Task: estimate the r2SCAN+rVV10 result for the etch step (*O)2Si(OH)2 + H2O(g) + H2O(g) → (*O)Si(OH)3 + *OH + H2O(g) (H2O breaking the Si-O back bond, with a second H2O as the proton's relay; once the site has reacted with 1 H2O) on amorphous SiO2 with 1.4 free OH per nm² (at the Si that starts bonded to O at 1.61, O at 1.62, O at 1.63 and O at 1.63 Å, whose 1.63 Å bond breaks, 1.45 nm² cell) (remark: one patch of a glass that a learned potential made; one site of one small amorphous model; the surface is metastable, as it has a lower form).
Answer: computed E_gap (thin slab, incl. surface states, before reaction) 5.76 eV and computed Eg (thin slab with surface states, after the step, any gaseous product desorbed) 5.80 eV